First-principles data

- CrVO4-type FePO4: r²SCAN+rVV10 maximum altermagnetic splitting ΔE_max 0.18 eV, avg. altermagnetic splitting ΔE_avg 0.030 eV, energy by which the lowest altermagnetic ordering is favored over its best non-AM competitor 8.6 meV per magnetic atom
- LiNbO3-type LiOsO3 in R3c: r²SCAN maximum altermagnetic splitting ΔE_max 0.30 eV, avg. altermagnetic splitting ΔE_avg 0.054 eV, energy by which the lowest altermagnetic ordering is favored over its best non-AM competitor 114.9 meV per magnetic atom
- CsAgAlF6 in C2/c: r²SCAN maximum altermagnetic splitting ΔE_max 0.07 eV, avg. altermagnetic splitting ΔE_avg 0.015 eV, energy by which the lowest altermagnetic ordering is favored over its best non-AM competitor 0.0 meV per magnetic atom
- NaMn2HS2 in I4mm: r²SCAN maximum altermagnetic splitting ΔE_max 1.58 eV, avg. altermagnetic splitting ΔE_avg 0.260 eV, energy by which the lowest altermagnetic ordering is favored over its best non-AM competitor -0.1 meV per magnetic atom
- Mn2O(PO4) in C2/c: r²SCAN+U maximum altermagnetic splitting ΔE_max 0.29 eV, avg. altermagnetic splitting ΔE_avg 0.067 eV, energy by which the lowest altermagnetic ordering is favored over its best non-AM competitor 0.0 meV per magnetic atom
- Ca2Fe2O5 in Pmc21: r²SCAN+U maximum altermagnetic splitting ΔE_max 0.08 eV, avg. altermagnetic splitting ΔE_avg 0.016 eV, energy by which the lowest altermagnetic ordering is favored over its best non-AM competitor 35.4 meV per magnetic atom
- BaNiS2 in I212121: r²SCAN maximum altermagnetic splitting ΔE_max 0.27 eV, avg. altermagnetic splitting ΔE_avg 0.052 eV, energy by which the lowest altermagnetic ordering is favored over its best non-AM competitor 20.0 meV per magnetic atom
- FeTiO3 in Cc: r²SCAN+U maximum altermagnetic splitting ΔE_max 0.07 eV, avg. altermagnetic splitting ΔE_avg 0.019 eV, energy by which the lowest altermagnetic ordering is favored over its best non-AM competitor 1.6 meV per magnetic atom
- Cs2Cu4ClF11 in P21: r²SCAN maximum altermagnetic splitting ΔE_max 0.13 eV, avg. altermagnetic splitting ΔE_avg 0.014 eV, energy by which the lowest altermagnetic ordering is favored over its best non-AM competitor 4.8 meV per magnetic atom
- ReOF2 in Cc: r²SCAN maximum altermagnetic splitting ΔE_max 0.09 eV, avg. altermagnetic splitting ΔE_avg 0.025 eV, energy by which the lowest altermagnetic ordering is favored over its best non-AM competitor 9.1 meV per magnetic atom
- Ti2BrCl3 in Ima2: r²SCAN+U+rVV10 maximum altermagnetic splitting ΔE_max 0.18 eV, avg. altermagnetic splitting ΔE_avg 0.027 eV, energy by which the lowest altermagnetic ordering is favored over its best non-AM competitor 1.7 meV per magnetic atom
- CoIBr in I212121: r²SCAN+U+rVV10 maximum altermagnetic splitting ΔE_max 0.53 eV, avg. altermagnetic splitting ΔE_avg 0.083 eV, energy by which the lowest altermagnetic ordering is favored over its best non-AM competitor 6.3 meV per magnetic atom
- CsTlCr2Cl6 in Cc: r²SCAN+U+rVV10 maximum altermagnetic splitting ΔE_max 0.17 eV, avg. altermagnetic splitting ΔE_avg 0.056 eV, energy by which the lowest altermagnetic ordering is favored over its best non-AM competitor 18.2 meV per magnetic atom
- Mn2PoTe in P-6m2: r²SCAN+rVV10 maximum altermagnetic splitting ΔE_max 1.15 eV, avg. altermagnetic splitting ΔE_avg 0.262 eV, energy by which the lowest altermagnetic ordering is favored over its best non-AM competitor 35.8 meV per magnetic atom
- double perovskite Ca2ScOsO6: r²SCAN maximum altermagnetic splitting ΔE_max 0.08 eV, avg. altermagnetic splitting ΔE_avg 0.017 eV, energy by which the lowest altermagnetic ordering is favored over its best non-AM competitor 1.3 meV per magnetic atom
- MgCoH3 in R-3c: r²SCAN maximum altermagnetic splitting ΔE_max 0.13 eV, energy by which the lowest altermagnetic ordering is favored over its best non-AM competitor 204.5 meV per magnetic atom
- MnCN2 in P63/mmc: r²SCAN maximum altermagnetic splitting ΔE_max 0.20 eV, energy by which the lowest altermagnetic ordering is favored over its best non-AM competitor 2.9 meV per magnetic atom
- CaMnO3 in Imma: r²SCAN+U maximum altermagnetic splitting ΔE_max 0.30 eV, energy by which the lowest altermagnetic ordering is favored over its best non-AM competitor 1.4 meV per magnetic atom
- FeAlO3 in R3c: r²SCAN+U maximum altermagnetic splitting ΔE_max 0.26 eV, avg. altermagnetic splitting ΔE_avg 0.035 eV, energy by which the lowest altermagnetic ordering is favored over its best non-AM competitor 46.3 meV per magnetic atom
- FeBrF2 in P42/mnm: r²SCAN+U maximum altermagnetic splitting ΔE_max 0.58 eV, avg. altermagnetic splitting ΔE_avg 0.088 eV, energy by which the lowest altermagnetic ordering is favored over its best non-AM competitor 2.9 meV per magnetic atom
- Na2MnI4 in Pbam: r²SCAN+U+rVV10 maximum altermagnetic splitting ΔE_max 0.14 eV, avg. altermagnetic splitting ΔE_avg 0.016 eV, energy by which the lowest altermagnetic ordering is favored over its best non-AM competitor -0.2 meV per magnetic atom
- CoTeO3 in Pnma: r²SCAN+U+rVV10 maximum altermagnetic splitting ΔE_max 0.13 eV, avg. altermagnetic splitting ΔE_avg 0.024 eV, energy by which the lowest altermagnetic ordering is favored over its best non-AM competitor 0.5 meV per magnetic atom
- MnGeO4 in I41md: r²SCAN maximum altermagnetic splitting ΔE_max 0.38 eV, avg. altermagnetic splitting ΔE_avg 0.079 eV, energy by which the lowest altermagnetic ordering is favored over its best non-AM competitor 0.0 meV per magnetic atom
- MnCrO2(OH)2 in Fdd2: r²SCAN+U maximum altermagnetic splitting ΔE_max 0.24 eV, avg. altermagnetic splitting ΔE_avg 0.033 eV, energy by which the lowest altermagnetic ordering is favored over its best non-AM competitor 1.4 meV per magnetic atom
- o-LuFeO3: r²SCAN+U maximum altermagnetic splitting ΔE_max 0.16 eV, avg. altermagnetic splitting ΔE_avg 0.024 eV, energy by which the lowest altermagnetic ordering is favored over its best non-AM competitor 25.7 meV per magnetic atom
- BaCoS2 in I-42d: r²SCAN maximum altermagnetic splitting ΔE_max 0.06 eV, energy by which the lowest altermagnetic ordering is favored over its best non-AM competitor 21.2 meV per magnetic atom
- Mn2InO4 in Imma: r²SCAN+rVV10 maximum altermagnetic splitting ΔE_max 0.33 eV, avg. altermagnetic splitting ΔE_avg 0.046 eV, energy by which the lowest altermagnetic ordering is favored over its best non-AM competitor 6.0 meV per magnetic atom
- Na2FeO2(OH) in Cc: r²SCAN maximum altermagnetic splitting ΔE_max 0.16 eV, avg. altermagnetic splitting ΔE_avg 0.037 eV, energy by which the lowest altermagnetic ordering is favored over its best non-AM competitor 1.0 meV per magnetic atom
- CrVO4 in Pnma: r²SCAN+U maximum altermagnetic splitting ΔE_max 0.09 eV, avg. altermagnetic splitting ΔE_avg 0.015 eV, energy by which the lowest altermagnetic ordering is favored over its best non-AM competitor 0.4 meV per magnetic atom
- KMnCl3 in Imma: r²SCAN+rVV10 maximum altermagnetic splitting ΔE_max 0.04 eV, avg. altermagnetic splitting ΔE_avg 0.005 eV, energy by which the lowest altermagnetic ordering is favored over its best non-AM competitor 17.9 meV per magnetic atom
- TiWBr6 in P42/m: r²SCAN+U+rVV10 maximum altermagnetic splitting ΔE_max 0.42 eV, avg. altermagnetic splitting ΔE_avg 0.126 eV, energy by which the lowest altermagnetic ordering is favored over its best non-AM competitor 0.1 meV per magnetic atom
- Li3MnAgAs2 in I212121: r²SCAN maximum altermagnetic splitting ΔE_max 0.27 eV, avg. altermagnetic splitting ΔE_avg 0.050 eV, energy by which the lowest altermagnetic ordering is favored over its best non-AM competitor 16.8 meV per magnetic atom